Crystal; Space group; Case; Theory; Remark; Result
TaMnFe; Imma; -; PET-OMat-S (machine-learned potential); -; volume 13.0 Å³/atom
Sr2Zn2In4SnPb; P4mm, No. 99; (1+1) SL; LDA; doubtful: the k-mesh, or the interpolation on it, may be too coarse; density of states within about 0.4 eV of the Fermi level 0.342 states/eV per atom
Y4AlGaSn4; Pmmn, No. 59; (2+2) SL; HISS; -; calculated band gap 0.00 eV
Ta2Co; I4/mcm; -; PBEsol; -; density of states within about 0.4 eV of the Fermi level 0.913 states/eV per atom